| Compound | Symmetry | Case | Functional | εzz (z normal to the (0001) plane) [%] |
|---|---|---|---|---|
| CdHgS₄Zn₂ | P3m1, trigonal | -2% biaxial strain in the (0001) plane | DFT (PBE) | 1.387 |
| HgSe₂Te₂Zn₃ | P3m1, trigonal | +3% biaxial strain in the (0001) plane | DFT (PBE) | -1.819 |
| GaN₅Sc₂Y₂ | R3m, rhombohedral | -3% biaxial strain in the (0001) plane | DFT (PBEsol) | 1.557 |
| In2AlSb2As | P3m1 | -1.2% biaxial strain in the (0001) plane | DFT (PBEsol) | 0.737 |
| GaAlN2 | P3m1 | -1% biaxial strain in the (0001) plane | DFT (PBE) | 0.476 |
| NbMoS4 | P-6m2 | +1% biaxial strain in the (0001) plane | PBE+D3(BJ) | -0.221 |
| MoS₂Se₂W | P6̄m2, hexagonal | -3% biaxial strain in the (0001) plane | PBE+D3(BJ) | 1.112 |
| ordered Si₀.₅Ge₀.₅ | P6̄m2, hexagonal | +0.8% biaxial strain in the (0001) plane | DFT (r2SCAN) | -0.201 |
| WMoS3Se | P3m1 | -2.25% biaxial strain in the (0001) plane | PBE+D3(BJ) | 0.804 |
| ordered W₀.₈Mo₀.₂N | P6̄m2, hexagonal | -1.6% biaxial strain in the (0001) plane | DFT (PBEsol) | 1.193 |
| ordered PtS₀.₇₅Se₁.₂₅ | P3m1, trigonal | +2.4% biaxial strain in the (0001) plane | r²SCAN+D3(BJ) | -5.325 |
| Al₅Co₂ | P6₃/mmc, hexagonal | -1.5% biaxial strain in the (0001) plane | DFT (r2SCAN) | 0.762 |
| ZrVWC2 | R3m | +1.2% biaxial strain in the (0001) plane | DFT (PBEsol) | -0.843 |
| Al₉Sr₅ | R3̄m, rhombohedral | +2% biaxial strain in the (0001) plane | DFT (PBE) | -0.783 |
| Al₆GaN₇ | R3m, rhombohedral | +1% biaxial strain in the (0001) plane | DFT (PBEsol) | -0.378 |
| BLaPt₃ | P6/mmm, hexagonal | -0.8% biaxial strain in the (0001) plane | DFT (r2SCAN) | 1.209 |